First-principles data

cupric oxide (CuO) in P4_2/mmc, no. 131, (101) facet, 5.1 Å slab / revPBE+D3(BJ) (remark: doubtful: it includes the strain energy of another functional's geometry) / surface energy per unit area 1.09 J m⁻²
Zr6CN3 in R3, no. 146, F-for-N substitution (F_{N}) (site 3 of 3), 1 in every 9 substituted / PBE / electronic density of states near the Fermi level (within about 0.4 eV) 0.513 states/eV per atom